| Formula | Space group | Functional | Modulus of rigidity [GPa] | Modulus of elasticity [GPa] | Poisson's ratio ν | Calculated density [g/cc] | Hydrostatic bulk modulus [GPa] | Universal anisotropy index A^U |
|---|---|---|---|---|---|---|---|---|
| Al₃Si | #221 | r²SCAN | 22.6 | 62.5 | 0.38 | 2.95 | 88.6 | 1.3 |